With SOGGA11, we obtain for lithium palladium oxide (Li2PdO3) (space group C2/m, no. 12) (remark: doubtful: it includes the strain energy of another functional's geometry) a formation energy of -1.06 eV/atom. Calculations on B7N5Sb2 (space group I-4m2, no. 119) with GFN1-xTB (tight binding) yield a density of states within about 0.4 eV of the Fermi level of 0.178 states/eV per atom.